First-principles data

compound  space group  case  method  remark  d_NN(Zn–N) at q = +2 [angstrom]  displacement of Zn from the lattice site in charge state +2 [angstrom]  d_NN(Zn–N) at q = -4 [angstrom]  displacement of Zn from the lattice site in charge state -4 [angstrom]
silicon carbodiimide nitride (Si2CN4)  Aea2  Zn_Si defect  DFT (r2SCAN)  this charge state isn't settled  1.83  1.52  1.94  0.17